zinc blende indium monophosphide (No. 216), ruthenium atom occupying an indium lattice site, N↑ − N↓ equivalent to 1 μB at q = 0 and 2 μB at q = -1 by HISS (remark: such values missed their lab check) => vertical emission energy if radiative (electron capture at charge 0) 0.19 eV, vertical photoionization energy (electron release from charge -1) 0.65 eV, vertical emission energy if radiative (hole capture at charge -1) 1.08 eV, vertical photoionization energy (hole release from charge 0) 1.54 eV
alpha-aluminium oxide, silicon atom occupying an aluminum lattice site, net magnetization 1 μB (q = 0), 0 μB (q = -1), metastable geometry for q = 0 by DD-r2SCAN (remark: it has rearranged away from the named sites; one charge is never the lowest (negative U); such values missed their lab check) => vertical emission energy if radiative (electron capture at charge 0) 0.96 eV, vertical photoionization energy (electron release from charge -1) 5.25 eV, vertical emission energy if radiative (hole capture at charge -1) 4.90 eV, vertical photoionization energy (hole release from charge 0) 9.19 eV
hexagonal lanthanum(III) oxide, nickel atom occupying a lanthanum lattice site, net magnetization 2 μB (q = -1), 1 μB (q = -2), metastable geometry for q = -1 by DFT-HSE06 (remark: it has rearranged away from the named sites; the host also self-traps holes; such energies were too low in their lab check) => vertical emission energy if radiative (hole capture at charge -2) 2.09 eV, vertical photoionization energy (hole release from charge -1) 4.46 eV
HfSiO4 (I41/amd), La on Hf's site, net spin 1 μB at charge 0 and 0 μB at charge -1 by HISS (remark: such values missed their lab check) => vertical emission energy if radiative (electron capture at charge 0) 5.41 eV, vertical photoionization energy (hole release from charge 0) 2.80 eV
rhombohedral lanthanum aluminum oxide (No. 167), copper atom occupying an aluminum lattice site, N↑ − N↓ equivalent to 2 μB at q = 0 and 1 μB at q = -1 by DFT-r2SCAN (remark: such energies were too low in their lab check) => vertical emission energy if radiative (electron capture at charge 0) 1.66 eV, vertical photoionization energy (electron release from charge -1) 3.54 eV, vertical emission energy if radiative (hole capture at charge -1) 0.85 eV, vertical photoionization energy (hole release from charge 0) 2.73 eV
monoclinic zirconium oxide, selenium atom occupying an oxygen lattice site, O site in a shell of 4 Zr, mean radius 2.21 Å, charge states +4 and +3 with net moments of 0 μB and 1 μB respectively, the +3 state being metastable by DFT-HSE06 (remark: it has rearranged away from the named sites; one charge is never the lowest (negative U); such energies were too low in their lab check) => vertical emission energy if radiative (electron capture at charge +4) 0.64 eV, vertical photoionization energy (electron release from charge +3) 4.61 eV
beta-Si3N4 (P63/m), B on Si's site next to C on Si's site, net spin 1 μB at charge 0 and 0 μB at charge -1, in a metastable form at charge -1 by DFT-r2SCAN (remark: the pair isn't bound at some charges; such energies were too low in their lab check) => vertical emission energy if radiative (electron capture at charge 0) 3.02 eV, vertical photoionization energy (hole release from charge 0) 1.96 eV
zinc blende gallium monoarsenide (No. 216), sodium atom occupying a gallium lattice site, N↑ − N↓ equivalent to 1 μB at q = -1 and 0 μB at q = -2 by HISS (remark: such values missed their lab check) => vertical emission energy if radiative (electron capture at charge -1) 0.79 eV, vertical photoionization energy (hole release from charge -1) 0.93 eV
wurtzite AlN (P63mc), C on N's site next to a vacancy of Al, net spin 1 μB at charge +3 and 0 μB at charge +2 by HISS (remark: it has rearranged away from the named sites; the same atoms are lower as another defect; an unsure charge correction; such values missed their lab check) => vertical emission energy if radiative (electron capture at charge +3) 3.86 eV, vertical photoionization energy (electron release from charge +2) 6.19 eV, vertical emission energy if radiative (hole capture at charge +2) 0.43 eV, vertical photoionization energy (hole release from charge +3) 2.76 eV
wurtzite gallium mononitride, beryllium-vacancy pair (Be_Ga–V_Ga), N↑ − N↓ equivalent to 2 μB at q = +2 and 1 μB at q = +1 by HISS (remark: the same atoms are lower as another defect; such values missed their lab check) => vertical emission energy if radiative (electron capture at charge +2) 2.24 eV, vertical photoionization energy (electron release from charge +1) 3.77 eV, vertical emission energy if radiative (hole capture at charge +1) 0.29 eV, vertical photoionization energy (hole release from charge +2) 1.82 eV
cubic indium sesquioxide, gallium-vacancy pair (Ga_In–V_In), first In site 6-coordinate by O, mean 2.19 Å, second In site 6-coordinate by O, mean 2.19 Å, spin-only moments 1 μB (charge -2) and 0 μB (charge -3), charge -3 in a higher-lying local minimum by DD-r2SCAN (remark: one charge is never the lowest (negative U); the host also self-traps holes; such values missed their lab check) => vertical emission energy if radiative (hole capture at charge -3) 1.44 eV
zinc blende aluminium arsenide, arsenic vacancy, N↑ − N↓ equivalent to 0 μB at q = +1 and 1 μB at q = 0 by DFT-HSE06 (remark: one charge is never the lowest (negative U); such energies were too low in their lab check) => vertical emission energy if radiative (electron capture at charge +1) 0.21 eV, vertical photoionization energy (electron release from charge 0) 1.32 eV, vertical emission energy if radiative (hole capture at charge 0) 0.77 eV, vertical photoionization energy (hole release from charge +1) 1.87 eV
diamond (carbon), divacancy (V_C–V_C), N↑ − N↓ equivalent to 1 μB at q = +1 and 2 μB at q = 0 by DFT-HSE06 (remark: the spin is unsure; such energies were too low in their lab check) => vertical emission energy if radiative (electron capture at charge +1) 4.19 eV, vertical photoionization energy (electron release from charge 0) 4.40 eV, vertical emission energy if radiative (hole capture at charge 0) 0.89 eV, vertical photoionization energy (hole release from charge +1) 1.11 eV
beta-gallia, iron-hydrogen pair (Fe_Ga–H_i), Ga site in a shell of 6 O, mean radius 2.00 Å, charge states +1 and 0 with net moments of 5 μB and 4 μB respectively, the +1 state being metastable by DFT-r2SCAN (remark: the host also self-traps holes; such energies were too low in their lab check) => vertical emission energy if radiative (hole capture at charge 0) 1.63 eV
monoclinic hafnium dioxide, aluminum-aluminum pair (Al_Hf–Al_Hf), net magnetization 1 μB (q = -1), 0 μB (q = -2), metastable geometry for q = -2 by DFT-r2SCAN (remark: one charge is never the lowest (negative U); such energies were too low in their lab check) => vertical emission energy if radiative (electron capture at charge -1) 2.36 eV
anatase (titanium(IV) oxide), bismuth atom occupying a titanium lattice site, N↑ − N↓ equivalent to 1 μB at q = 0 and 0 μB at q = -1 by DD-r2SCAN (remark: one charge is never the lowest (negative U); such values missed their lab check) => vertical emission energy if radiative (electron capture at charge 0) 0.52 eV, vertical photoionization energy (electron release from charge -1) 2.35 eV
rutile tin(IV) oxide (No. 136), aluminum atom occupying a tin lattice site, N↑ − N↓ equivalent to 1 μB at q = 0 and 0 μB at q = -1 by DFT-HSE06 (remark: such energies were too low in their lab check) => vertical emission energy if radiative (electron capture at charge 0) 0.83 eV, vertical photoionization energy (hole release from charge 0) 2.03 eV
zinc-blende GaP (F-43m), Cu on Ga's site, net spin 1 μB at charge -1 and 0 μB at charge -2 by DFT-r2SCAN (remark: such energies were too low in their lab check) => vertical emission energy if radiative (electron capture at charge -1) 1.09 eV, vertical photoionization energy (electron release from charge -2) 1.29 eV, vertical emission energy if radiative (hole capture at charge -2) 0.56 eV, vertical photoionization energy (hole release from charge -1) 0.76 eV
4H-carborundum, arsenic-chlorine pair (As_Si–Cl_C), on a hexagonal Si lattice site and a quasi-cubic C lattice site, total spin moment 1 μB in the +3 charge state and 0 μB in the +2 charge state by HISS (remark: the pair isn't bound at some charges; such values missed their lab check) => vertical emission energy if radiative (electron capture at charge +3) 1.93 eV, vertical photoionization energy (electron release from charge +2) 3.09 eV, vertical emission energy if radiative (hole capture at charge +2) 0.59 eV, vertical photoionization energy (hole release from charge +3) 1.75 eV
diamond cubic Si (Fd-3m), In on Si's site next to Pt on Si's site, net spin 1 μB at charge 0 and 0 μB at charge -1 by DFT-r2SCAN (remark: such energies were too low in their lab check) => vertical emission energy if radiative (electron capture at charge 0) 0.07 eV, vertical photoionization energy (electron release from charge -1) 0.34 eV, vertical emission energy if radiative (hole capture at charge -1) 0.43 eV, vertical photoionization energy (hole release from charge 0) 0.70 eV
HfZrO4 (Pc), Al on Zr's site next to interstitial H, net spin 0 μB at charge 0 and 1 μB at charge -1 by DD-r2SCAN (remark: one charge is never the lowest (negative U); the host also self-traps holes; such values missed their lab check) => vertical emission energy if radiative (hole capture at charge -1) 4.64 eV
magnesium monoxide (No. 225), carbon atom occupying an oxygen lattice site, N↑ − N↓ equivalent to 2 μB at q = +2 and 3 μB at q = +1 by DD-r2SCAN (remark: one charge is never the lowest (negative U); such values missed their lab check) => vertical emission energy if radiative (electron capture at charge +2) 1.25 eV, vertical photoionization energy (hole release from charge +2) 7.37 eV
zinc blende SiGe, silver atom occupying a silicon lattice site, chemically ordered alloy, total spin moment of 2 μ_B in the +1 charge state and 1 μ_B in the 0 charge state by DFT-HSE06 (remark: the spin is unsure; such energies were too low in their lab check) => vertical emission energy if radiative (electron capture at charge +1) 0.86 eV, vertical photoionization energy (electron release from charge 0) 0.96 eV, vertical emission energy if radiative (hole capture at charge 0) 0.13 eV, vertical photoionization energy (hole release from charge +1) 0.23 eV
α-quartz silicon(IV) oxide (No. 154), vacancy-hydrogen pair (V_Si–H_i), net magnetization 1 μB (q = 0), 0 μB (q = -1), metastable geometry for q = -1 by DFT-r2SCAN (remark: such energies were too low in their lab check) => vertical emission energy if radiative (electron capture at charge 0) 1.34 eV, vertical photoionization energy (electron release from charge -1) 5.43 eV, vertical emission energy if radiative (hole capture at charge -1) 1.17 eV, vertical photoionization energy (hole release from charge 0) 5.27 eV
C-type scandium(III) oxide, magnesium atom occupying a scandium lattice site, 6-fold O-coordinated Sc site, mean distance 2.12 Å, total magnetic moment 2 μB for q = +1 and 1 μB for q = 0 by DFT-r2SCAN (remark: the same atoms are lower as another defect; one charge would lose its carrier to a band; such energies were too low in their lab check) => vertical emission energy if radiative (electron capture at charge +1) 3.82 eV, vertical photoionization energy (hole release from charge +1) 0.62 eV
cubic yttrium(III) oxide (No. 206), vanadium atom occupying an yttrium lattice site, 6-fold O-coordinated Y site, mean distance 2.28 Å, total magnetic moment 1 μB for q = +1 and 2 μB for q = 0 by DFT-r2SCAN (remark: the host also self-traps holes; such energies were too low in their lab check) => vertical emission energy if radiative (hole capture at charge 0) 1.18 eV, vertical photoionization energy (hole release from charge +1) 3.31 eV
zinc blende boron monoarsenide, copper atom occupying a boron lattice site, N↑ − N↓ equivalent to 1 μB at q = -1 and 0 μB at q = -2 by DFT-r2SCAN (remark: such energies were too low in their lab check) => vertical emission energy if radiative (electron capture at charge -1) 0.49 eV, vertical photoionization energy (electron release from charge -2) 0.64 eV, vertical emission energy if radiative (hole capture at charge -2) 0.74 eV, vertical photoionization energy (hole release from charge -1) 0.89 eV
B4 zinc monoxide, copper-vacancy pair (Cu_Zn–V_Zn), N↑ − N↓ equivalent to 4 μB at q = +1 and 3 μB at q = 0 by DD-r2SCAN (remark: the spin is unsure; a lower electronic state was found; such values missed their lab check) => vertical emission energy if radiative (electron capture at charge +1) 1.49 eV, vertical photoionization energy (electron release from charge 0) 3.18 eV, vertical emission energy if radiative (hole capture at charge 0) 0.17 eV, vertical photoionization energy (hole release from charge +1) 1.86 eV